When a neutral C vacancy (site 2 of 6) in Hf2Ta3VC6 (P3m1) (48-atom cell) is calculated with TM, the mean density of states in a window of roughly ±0.4 eV centred on E_F is 0.307 states/eV per atom.
When a (100)-oriented surface of tetragonal Rh3Al (I4/mmm, no. 139) (film 7.6 angstroms in thickness) is calculated with optB86b-vdW, the mean density of states in a window of roughly ±0.2 eV centred on E_F is 1.117 states/eV per atom.
When a neutral Ba vacancy in BaSi (Pnma) (32-atom cell) is calculated with LDA, the mean density of states in a window of roughly ±0.4 eV centred on E_F is 0.483 states/eV per atom.
We ran PBEsol on tetragonal TaWMo5 (I4mm, no. 107) and found that its mean density of states in a window of roughly ±0.4 eV centred on E_F is 0.496 states/eV per atom.